* orthorhombic AlLu$_3$O$_6$ [Cmc2$_1$], +1.2% biaxial strain parallel to (100): DFT-PBEsol E(ε) − E(0) 3.307 meV/atom, ⟨σ$_∥$⟩ (tension positive) 3.906 GPa
* tetragonal Mo$_5$Ti$_3$ [P4/mmm], ε$_{biax}$ = +2.4% in the (110) plane, all other strains zero: PET-OMat-S (machine-learned potential) E(ε) − E(0) 20.28 meV/atom, ⟨σ$_∥$⟩ (tension positive) 8.152 GPa
* orthorhombic Ni$_5$CoFe$_2$ [Pmmm], -1.2% [001] uniaxial strain: PET-OMat-S (machine-learned potential) E(ε) − E(0) 0.678 meV/atom, uniaxial stress (tension positive) -1.626 GPa
* tetragonal Ni$_5$Pt$_4$ [I4/mmm], +1.6% biaxial strain parallel to (001): MEAM (force field) E(ε) − E(0) 4.699 meV/atom, ⟨σ$_∥$⟩ (tension positive) 3.566 GPa
* trigonal AlGa$_3$Se$_3$S [P3m1], ε$_{biax}$ = +1.5% in the (0001) plane, all other strains zero: PET-MAD-S 1.6+D3(BJ) (machine-learned potential) E(ε) − E(0) 4.278 meV/atom, ⟨σ$_∥$⟩ (tension positive) 1.860 GPa
* orthorhombic GaTi$_2$ [Cmcm], +4.5% shear, axes [001] and [100]: DFT-PBEsol E(ε) − E(0) 8.369 meV/atom, stress in shear 3.653 GPa
* wurtzite InSb, -1.2% [0001] uniaxial strain: DFT (LDA) E(ε) − E(0) 1.528 meV/atom, uniaxial stress (tension positive) -1.009 GPa
* ZnNbVO6 [Cm], -2% uniaxial strain along [100]: PET-OMat-S (machine-learned potential) E(ε) − E(0) 1.772 meV/atom, uniaxial stress (tension positive) -2.280 GPa
* orthorhombic Ru$_2$BaGe$_2$ [Fddd], +1.5% biaxial strain parallel to (010): PET-OMAD-S (machine-learned potential) E(ε) − E(0) 5.122 meV/atom, ⟨σ$_∥$⟩ (tension positive) 2.505 GPa
* Ga3Al3P4N2 [P3m1], -3.6% biaxial strain in the (11-20) plane, other dimensions held: DFT (r2SCAN) E(ε) − E(0) 40.58 meV/atom, ⟨σ$_∥$⟩ (tension positive) -11.52 GPa
* trigonal GeSi$_2$ [P$\bar{3}$m1], -2.4% biaxial strain parallel to (0001): DFT (r2SCAN) E(ε) − E(0) 18.54 meV/atom, ⟨σ$_∥$⟩ (tension positive) -6.022 GPa
* orthorhombic BiBa$_3$As$_4$ [Immm], [001] axis strained by +2.25%, remaining dimensions unchanged: rVV10 E(ε) − E(0) 3.284 meV/atom, uniaxial stress (tension positive) 1.337 GPa